Simulation summary

With HSE, we obtain for the (010) surface of Ca2MnHfO6 (space group P21/c) (ending in O over O and Ca, from the bulk band edges) an ionization energy of 7.6 eV.

With HSE, we obtain for a (10-11) slab of barium nitride hydride (Ba2NH) (space group R-3m) (top layer a half-occupied layer of H, then Ba, from the bulk band edges) an ionization energy of 2.4 eV.

With HSE, we obtain for a (100) slab of mercury cadmium telluride (HgCdTe2) (space group P-4m2) (top layer a half-occupied layer of HgTe, then CdTe, from the bulk band edges) an ionization energy of 5.5 eV.

With HSE, we obtain for a (-111) slab of copper phosphide (CuP10) (space group P-1) (top layer P, then 2 Cu, from the bulk band edges) an ionization energy of 5.3 eV.